Formula & Space group & Case & Theory & Remark & Result \\
\hline
3C-carborundum & - & Mg substitutional on Si (Mg_Si), ground-state configuration in each charge state & HSE & not checked against measurements & transition level above the valence band top at a hydrostatic volume change of -1.5% (0/-1) 0.829 eV; transition level above the valence band top at a hydrostatic volume change of +1.5% (0/-1) 0.818 eV; transition level above the valence band top at -2% biaxial strain in the (001) plane in the most favourable orientation (0/-1) 0.794 eV; transition level above the valence band top at +2% biaxial strain in the (001) plane in the most favourable orientation (0/-1) 0.712 eV; transition level above the valence band top at -1% strain under uniaxial stress along [110] in the most favourable orientation (0/-1) 0.749 eV; transition level above the valence band top at +1% strain under uniaxial stress along [110] in the most favourable orientation (0/-1) 0.805 eV \\
β-Ga₂O₃ & - & technetium dopant on a gallium site, lowest-energy structure taken separately for each charge & HSE & the supercell may bias an open shell's anisotropy; not checked against measurements & transition level above the valence band top at a hydrostatic volume change of -1.5% (+2/+1) 0.865 eV; transition level above the valence band top at a hydrostatic volume change of +1.5% (+2/+1) 0.860 eV; transition level above the valence band top at -2% biaxial strain in the (001) plane (+2/+1) 0.906 eV; transition level above the valence band top at +2% biaxial strain in the (001) plane (+2/+1) 0.743 eV; transition level above the valence band top at -1% strain under uniaxial stress along [100] (+2/+1) 0.883 eV; transition level above the valence band top at +1% strain under uniaxial stress along [100] (+2/+1) 0.840 eV \\
wurtzite aluminium nitride & - & Pd substitutional on Al (Pd_Al), ground-state configuration in each charge state & HSE & not checked against measurements & transition level above the valence band top at a hydrostatic volume change of -1.5% (0/-1) 2.545 eV; transition level above the valence band top at a hydrostatic volume change of +1.5% (0/-1) 2.491 eV; transition level above the valence band top at +2% biaxial strain in the (001) plane (0/-1) 2.197 eV; transition level above the valence band top at -1% strain under uniaxial stress along [100] in the most favourable orientation (0/-1) 2.549 eV; transition level above the valence band top at +1% strain under uniaxial stress along [100] in the most favourable orientation (0/-1) 2.426 eV \\
β-trisilicon tetranitride & - & Rh substitutional on Si (Rh_Si), ground-state configuration in each charge state & HSE & the supercell may bias an open shell's anisotropy; a doubtful electronic state; not checked against measurements & transition level above the valence band top at a hydrostatic volume change of -1.5% (0/-1) 2.215 eV; transition level above the valence band top at a hydrostatic volume change of +1.5% (0/-1) 2.080 eV; transition level above the valence band top at +2% biaxial strain in the (001) plane (0/-1) 2.072 eV; transition level above the valence band top at -1% strain under uniaxial stress along [100] in the most favourable orientation (0/-1) 2.150 eV; transition level above the valence band top at +1% strain under uniaxial stress along [100] in the most favourable orientation (0/-1) 2.137 eV \\
disilicon dinitride oxide & Cmc2_1 & O–F defect pair (O_N–F_O), ground-state configuration in each charge state & HSE & the pair may not be bound; its two charges lie on unlike sites or axes; not checked against measurements & transition level above the valence band top at a hydrostatic volume change of -1.5% (+2/0) 2.597 eV; transition level above the valence band top at a hydrostatic volume change of +1.5% (+2/0) 2.574 eV; transition level above the valence band top at -2% biaxial strain in the (001) plane (+2/0) 2.626 eV; transition level above the valence band top at +2% biaxial strain in the (001) plane (+2/0) 2.608 eV; transition level above the valence band top at -1% strain under uniaxial stress along [100] (+2/0) 2.556 eV; transition level above the valence band top at +1% strain under uniaxial stress along [100] (+2/0) 2.601 eV \\
alpha-gallium(III) nitride & - & F–B defect pair (F_i–B_Ga), ground-state configuration in each charge state & HSE & not checked against measurements & transition level above the valence band top at a hydrostatic volume change of -1.5% (0/-1) 1.994 eV; transition level above the valence band top at a hydrostatic volume change of +1.5% (0/-1) 1.934 eV; transition level above the valence band top at -2% biaxial strain in the (001) plane (0/-1) 1.210 eV; transition level above the valence band top at +2% biaxial strain in the (001) plane (0/-1) 2.555 eV; transition level above the valence band top at -1% strain under uniaxial stress along [100] in the most favourable orientation (0/-1) 1.936 eV; transition level above the valence band top at +1% strain under uniaxial stress along [100] in the most favourable orientation (0/-1) 2.124 eV \\
alpha-aluminium oxide & R-3c & Co substitutional on Al (Co_Al), ground-state configuration in each charge state & HSE & the supercell may bias an open shell's anisotropy; not checked against measurements & transition level above the valence band top at a hydrostatic volume change of -1.5% (0/-1) 3.367 eV; transition level above the valence band top at a hydrostatic volume change of +1.5% (0/-1) 3.085 eV; transition level above the valence band top at -2% biaxial strain in the (001) plane (0/-1) 3.492 eV; transition level above the valence band top at +2% biaxial strain in the (001) plane (0/-1) 2.751 eV; transition level above the valence band top at -1% strain under uniaxial stress along [100] (0/-1) 3.269 eV; transition level above the valence band top at +1% strain under uniaxial stress along [100] (0/-1) 3.139 eV \\
hafnium dioxide & Pca2_1 & vacancy–Si defect pair (V_O–Si_Hf), ground-state configuration in each charge state & HSE & the supercell may bias an open shell's anisotropy; its two charges lie on unlike sites or axes; not checked against measurements & transition level above the valence band top at a hydrostatic volume change of -1.5% (+2/+1) 3.940 eV; transition level above the valence band top at -2% biaxial strain in the (001) plane (+2/+1) 4.000 eV; transition level above the valence band top at -1% strain under uniaxial stress along [100] (+2/+1) 4.093 eV; transition level above the valence band top at +1% strain under uniaxial stress along [100] (+2/+1) 4.096 eV \\
diamond cubic elemental silicon & Fd-3m & Fe–B defect pair (Fe_i–B_Si), ground-state configuration in each charge state & HSE & - & transition level above the valence band top at a hydrostatic volume change of -1.5% (+1/0) 0.054 eV; transition level above the valence band top at a hydrostatic volume change of +1.5% (+1/0) 0.102 eV; transition level above the valence band top at -1% strain under uniaxial stress along [110] in the most favourable orientation (+1/0) 0.004 eV; transition level above the valence band top at +1% strain under uniaxial stress along [110] in the most favourable orientation (+1/0) 0.055 eV \\
ordered Hf0.5Zr0.5O2 & Pc & F–Al defect pair (F_O–Al_Hf), ordered alloy, ground-state structure in each charge state & HSE & the supercell may bias an open shell's anisotropy; not checked against measurements & transition level above the valence band top at a hydrostatic volume change of -1.5% (-1/-2) 5.512 eV; transition level above the valence band top at a hydrostatic volume change of +1.5% (-1/-2) 5.419 eV; transition level above the valence band top at +2% biaxial strain in the (001) plane (-1/-2) 5.475 eV; transition level above the valence band top at -1% strain under uniaxial stress along [100] (-1/-2) 5.440 eV; transition level above the valence band top at +1% strain under uniaxial stress along [100] (-1/-2) 5.486 eV \\
indium gallium zinc oxide & P2/m & N–N defect pair (N_O–N_O), cations ordered, energetically most favourable configuration at each charge & HSE & the pair may not be bound; the supercell may bias an open shell's anisotropy; not checked against measurements & transition level above the valence band top at a hydrostatic volume change of -1.5% (-1/-2) 2.331 eV; transition level above the valence band top at a hydrostatic volume change of +1.5% (-1/-2) 2.376 eV; transition level above the valence band top at -2% biaxial strain in the (001) plane (-1/-2) 2.498 eV; transition level above the valence band top at +2% biaxial strain in the (001) plane (-1/-2) 2.155 eV; transition level above the valence band top at -1% strain under uniaxial stress along [100] (-1/-2) 2.388 eV; transition level above the valence band top at +1% strain under uniaxial stress along [100] (-1/-2) 2.315 eV \\
zinc-blende aluminium arsenide & F-43m & H–vacancy defect pair (H_i–V_As), ground-state configuration in each charge state & HSE & not checked against measurements & transition level above the valence band top at a hydrostatic volume change of -1.5% (0/-1) 1.837 eV; transition level above the valence band top at a hydrostatic volume change of +1.5% (0/-1) 1.845 eV; transition level above the valence band top at -1% strain under uniaxial stress along [110] in the most favourable orientation (0/-1) 1.791 eV; transition level above the valence band top at +1% strain under uniaxial stress along [110] in the most favourable orientation (0/-1) 1.779 eV \\
monoclinic zirconium oxide & - & vacancy–vacancy defect pair (V_O–V_O), ground-state configuration in each charge state & HSE & the supercell may bias an open shell's anisotropy; its two charges lie on unlike sites or axes; not checked against measurements & transition level above the valence band top at a hydrostatic volume change of -1.5% (+1/0) 4.114 eV; transition level above the valence band top at a hydrostatic volume change of +1.5% (+1/0) 4.072 eV; transition level above the valence band top at -2% biaxial strain in the (001) plane (+1/0) 4.252 eV; transition level above the valence band top at +2% biaxial strain in the (001) plane (+1/0) 3.970 eV; transition level above the valence band top at -1% strain under uniaxial stress along [100] (+1/0) 4.130 eV; transition level above the valence band top at +1% strain under uniaxial stress along [100] (+1/0) 4.053 eV \\
α-quartz SiO2 & P3221 & Mg on Si's site next to a vacancy of O, in its lowest form at each charge & HSE & the supercell may bias an open shell's anisotropy; its two charges lie on unlike sites or axes; not checked against measurements & transition level above the valence band top at a hydrostatic volume change of -1.5% (0/-1) 4.912 eV; transition level above the valence band top at -2% biaxial strain in the (001) plane (0/-1) 5.007 eV; transition level above the valence band top at -1% strain under uniaxial stress along [100] in the most favourable orientation (0/-1) 4.880 eV \\
bixbyite indium sesquioxide & Ia-3 & Os substitutional on In (Os_In), ground-state configuration in each charge state & HSE & the supercell may bias an open shell's anisotropy; not checked against measurements & transition level above the valence band top at a hydrostatic volume change of -1.5% (+2/+1) 2.090 eV; transition level above the valence band top at a hydrostatic volume change of +1.5% (+2/+1) 2.150 eV; transition level above the valence band top at -2% biaxial strain in the (001) plane in the most favourable orientation (+2/+1) 2.019 eV; transition level above the valence band top at +2% biaxial strain in the (001) plane in the most favourable orientation (+2/+1) 2.093 eV; transition level above the valence band top at -1% strain under uniaxial stress along [110] in the most favourable orientation (+2/+1) 2.117 eV; transition level above the valence band top at +1% strain under uniaxial stress along [110] in the most favourable orientation (+2/+1) 2.129 eV \\
diamond-cubic germanium & - & H interstitial (H_i), ground-state configuration in each charge state & HSE & - & transition level above the valence band top at a hydrostatic volume change of -1.5% (+1/-1) 0.422 eV; transition level above the valence band top at a hydrostatic volume change of +1.5% (+1/-1) 0.477 eV; transition level above the valence band top at -2% biaxial strain in the (001) plane in the most favourable orientation (+1/-1) 0.297 eV; transition level above the valence band top at +2% biaxial strain in the (001) plane in the most favourable orientation (+1/-1) 0.315 eV; transition level above the valence band top at -1% strain under uniaxial stress along [110] in the most favourable orientation (+1/-1) 0.377 eV; transition level above the valence band top at +1% strain under uniaxial stress along [110] in the most favourable orientation (+1/-1) 0.425 eV \\